Computed values

CaMgS2 [Cmcm, #63]
functional: DFT (r2SCAN)
average electron effective mass: 0.57 m₀

ScIn2N3 [P3m1, #156]
functional: AM05
average electron effective mass: 0.14 m₀